Relaxed structures from a DFT study of an uncharged 180° domain wall in a CuInP2S6-type monolayer of CuAlP2Se6; started between two rows of mobile ions

They can include metastable forms, forms that only their symmetry keeps from distorting, and reference structures, such as a clean host or a free molecule. Many lattices were held, and may come from another functional.

A free-standing sheet (2 Al, 2 Cu, 4 P and 12 Se atoms), relaxed in r2SCAN+rVV10:
20
Lattice="5.4502 -3.1467 0 10.9004 6.2933 0 0 0 18" pbc="T T F"
Se 5.678 -0.996 7.228
Se 14.419 2.214 7.242
Se 12.599 5.046 7.189
Se 8.988 -0.86 7.341
Se 7.253 1.974 7.424
Se 11.004 2.095 7.404
Cu 3.612 -0.011 7.685
P 16.3 3.151 7.815
P 5.503 3.143 7.978
Al 12.757 3.118 8.942
Al 7.222 0.02 9.058
P 5.421 -3.103 10.022
P 5.48 3.105 10.185
Cu 9.085 3.122 10.316
Se 7.213 -2.009 10.596
Se 14.433 4.122 10.576
Se 11.112 4.208 10.659
Se 8.97 0.847 10.811
Se 5.608 1.008 10.759
Se 12.649 1.272 10.772

A free-standing sheet (4 Al, 4 Cu, 8 P and 24 Se atoms), relaxed in r2SCAN+rVV10:
40
Lattice="5.4502 -3.1467 0 21.8008 12.5867 0 0 0 18" pbc="T T F"
Se 21.998 8.408 7.133
Se 25.296 8.604 7.101
Se 23.513 11.364 7.119
Se 5.688 -0.971 7.183
Se 19.855 5.331 7.227
Se 18.042 8.183 7.151
Se 9.002 -0.839 7.367
Se 16.442 5.206 7.441
Se 7.25 1.981 7.457
Se 11.021 2.13 7.495
Se 14.487 2.119 7.522
Se 12.726 5.132 7.52
Cu 19.954 9.46 7.574
Cu 3.623 0 7.69
P 5.44 -3.113 7.75
P 21.736 6.279 7.769
P 5.512 3.164 8.026
P 10.918 6.252 8.043
Al 18.208 6.263 8.924
Al 23.586 9.455 8.949
Al 7.22 0.02 9.077
Al 12.746 3.127 9.051
P 21.785 6.356 9.974
P 27.206 9.434 9.957
P 5.47 3.083 10.231
P 10.935 6.301 10.25
Cu 14.539 6.285 10.31
Cu 9.116 3.13 10.426
Se 19.891 7.269 10.543
Se 23.585 7.463 10.505
Se 25.332 10.44 10.48
Se 21.842 10.458 10.477
Se 7.188 -2.038 10.559
Se 16.574 7.376 10.633
Se 8.966 0.837 10.85
Se 5.59 0.98 10.774
Se 18.116 4.441 10.816
Se 12.633 1.228 10.867
Se 14.436 4.018 10.881
Se 11.153 4.183 10.899

A free-standing sheet (4 Al, 4 Cu, 8 P and 24 Se atoms), relaxed in r2SCAN+rVV10:
40
Lattice="5.4502 -3.1467 0 21.8008 12.5867 0 0 0 18" pbc="T T F"
Se 5.539 -1.025 7.312
Se 9.019 -0.983 7.312
Se 7.243 2.009 7.312
Se 10.989 2.121 7.312
Se 14.469 2.163 7.312
Se 12.693 5.156 7.312
Se 16.44 5.268 7.312
Se 19.919 5.31 7.312
Se 18.143 8.302 7.312
Se 21.89 8.415 7.312
Se 25.369 8.457 7.312
Se 23.593 11.449 7.312
P 0 0 7.851
P 5.45 3.147 7.851
P 10.9 6.293 7.851
P 16.351 9.44 7.851
Al 7.267 0 8.827
Al 12.717 3.147 8.827
Al 18.167 6.293 8.827
Al 23.617 9.44 8.827
P 0 0 10.057
P 5.45 3.147 10.057
P 10.9 6.293 10.057
P 16.351 9.44 10.057
Cu 3.633 0 10.172
Cu 9.084 3.147 10.172
Cu 14.534 6.293 10.172
Cu 19.984 9.44 10.172
Se 7.174 -1.896 10.688
Se 8.956 0.868 10.688
Se 5.671 1.029 10.688
Se 12.624 1.25 10.688
Se 14.406 4.014 10.688
Se 11.121 4.176 10.688
Se 18.074 4.397 10.688
Se 19.856 7.161 10.688
Se 16.571 7.322 10.688
Se 23.524 7.544 10.688
Se 25.306 10.308 10.688
Se 22.022 10.469 10.688

A free-standing sheet (4 Al, 4 Cu, 8 P and 24 Se atoms), relaxed in PBEsol:
40
Lattice="5.4155 -3.1266 0 21.6619 12.5065 0 0 0 18" pbc="T T F"
Se 17.936 8.104 7.119
Se 21.861 8.378 7.089
Se 25.11 8.557 7.061
Se 23.379 11.279 7.084
Se 5.678 -0.922 7.179
Se 19.69 5.296 7.194
Se 8.933 -0.844 7.389
Se 16.319 5.172 7.436
Se 7.231 1.961 7.476
Se 10.942 2.146 7.538
Se 12.7 5.105 7.572
Se 8.971 5.179 7.567
Cu 19.819 9.406 7.56
P 5.407 -3.082 7.719
Cu 3.603 -0.017 7.741
P 21.591 6.241 7.731
P 5.483 3.146 8.057
P 10.853 6.195 8.069
Al 18.083 6.226 8.909
Al 23.427 9.401 8.903
Al 7.181 0.014 9.091
Al 12.675 3.102 9.096
P 21.645 6.321 9.943
P 27.016 9.37 9.931
P 5.441 3.059 10.269
Cu 14.43 6.239 10.259
P 10.874 6.268 10.28
Cu 9.068 3.107 10.44
Se 21.661 10.358 10.433
Se 25.148 10.425 10.428
Se 19.745 7.243 10.524
Se 23.465 7.423 10.462
Se 7.15 -2.041 10.564
Se 16.465 7.314 10.611
Se 5.573 0.94 10.806
Se 18.025 4.456 10.821
Se 8.881 0.825 10.881
Se 12.572 1.235 10.911
Se 14.325 4 10.916
Se 11.101 4.138 10.939

A free-standing sheet (4 Al, 4 Cu, 8 P and 24 Se atoms), relaxed in PBEsol:
40
Lattice="5.4155 -3.1266 0 21.6619 12.5065 0 0 0 18" pbc="T T F"
Se 5.489 -0.992 7.314
Se 8.945 -1.004 7.314
Se 7.228 1.995 7.314
Se 10.905 2.135 7.314
Se 14.36 2.123 7.314
Se 12.643 5.122 7.314
Se 19.776 5.25 7.314
Se 16.32 5.262 7.314
Se 18.058 8.248 7.314
Se 21.736 8.388 7.314
Se 25.191 8.376 7.314
Se 23.474 11.375 7.314
P 0 0 7.844
P 5.415 3.127 7.844
P 10.831 6.253 7.844
P 16.246 9.38 7.844
Al 7.221 0 8.841
Al 12.636 3.127 8.841
Al 18.052 6.253 8.841
Al 23.467 9.38 8.841
P 0 0 10.055
Cu 3.61 0 10.08
P 5.415 3.127 10.055
Cu 9.026 3.127 10.08
P 10.831 6.253 10.055
Cu 14.441 6.253 10.08
P 16.246 9.38 10.055
Cu 19.857 9.38 10.08
Se 7.149 -1.868 10.686
Se 8.874 0.872 10.686
Se 5.638 0.996 10.686
Se 12.565 1.258 10.686
Se 14.29 3.999 10.686
Se 11.054 4.123 10.686
Se 17.98 4.385 10.686
Se 19.705 7.125 10.686
Se 16.469 7.249 10.686
Se 23.395 7.512 10.686
Se 25.121 10.252 10.686
Se 21.885 10.376 10.686

A free-standing sheet (4 Al, 4 Cu, 8 P and 24 Se atoms), relaxed in LDA:
40
Lattice="5.3645 -3.0972 0 21.4578 12.3887 0 0 0 18" pbc="T T F"
Se 19.433 5.313 7.037
Se 17.728 8.042 6.964
Se 21.644 8.375 6.959
Se 24.874 8.528 7.022
Se 23.205 11.237 7.108
Se 5.669 -0.862 7.25
Se 16.179 5.042 7.317
Cu 19.589 9.346 7.382
P 21.348 6.235 7.552
P 5.38 -3.011 7.701
Se 8.926 -1.033 7.669
Se 7.281 1.955 7.667
Se 10.823 2.071 7.695
Se 8.973 4.988 7.654
Se 12.771 5.103 7.743
P 10.8 6.097 8.099
P 5.482 3.053 8.247
Cu 3.637 -0.253 8.33
Al 17.854 6.214 8.793
Al 23.122 9.34 8.829
Al 7.183 -0.014 9.207
Al 12.621 3.014 9.171
Cu 14.056 6.121 9.671
P 21.361 6.274 9.753
P 26.703 9.304 9.901
Se 3.398 -1.874 10.257
P 16.16 3.154 10.299
Se 16.101 7.214 10.332
Se 19.51 7.283 10.333
Se 23.204 7.312 10.305
Se 21.291 10.265 10.346
P 5.455 3.022 10.448
Cu 9.028 3.054 10.618
Se 7.006 -2.05 10.683
Se 17.877 4.478 10.75
Se 14.222 4.034 10.892
Se 8.83 0.791 11.036
Se 5.613 0.903 10.963
Se 12.524 1.252 11.041
Se 11.042 4.125 10.978

A free-standing sheet (4 Al, 4 Cu, 8 P and 24 Se atoms), relaxed in LDA:
40
Lattice="5.3645 -3.0972 0 21.4578 12.3887 0 0 0 18" pbc="T T F"
Se 5.399 -0.967 7.332
Se 8.867 -1.035 7.332
Se 7.192 2.002 7.332
Se 10.764 2.13 7.332
Se 14.231 2.062 7.332
Se 12.556 5.099 7.332
Se 16.128 5.227 7.332
Se 19.596 5.159 7.332
Se 17.921 8.196 7.332
Se 21.493 8.325 7.332
Se 24.96 8.257 7.332
Se 23.285 11.293 7.332
P 0 0 7.847
P 5.364 3.097 7.847
P 10.729 6.194 7.847
P 16.093 9.292 7.847
Al 7.153 0 8.829
Al 12.517 3.097 8.829
Al 17.882 6.194 8.829
Al 23.246 9.292 8.829
P 0 0 10.048
P 5.364 3.097 10.048
P 10.729 6.194 10.048
P 16.093 9.292 10.048
Cu 3.576 0 10.062
Cu 8.941 3.097 10.062
Cu 14.305 6.194 10.062
Cu 19.67 9.292 10.062
Se 7.091 -1.844 10.668
Se 8.78 0.868 10.668
Se 5.587 0.975 10.668
Se 12.455 1.253 10.668
Se 14.145 3.966 10.668
Se 10.951 4.073 10.668
Se 17.82 4.351 10.668
Se 19.509 7.063 10.668
Se 16.316 7.17 10.668
Se 23.184 7.448 10.668
Se 24.874 10.16 10.668
Se 21.68 10.267 10.668
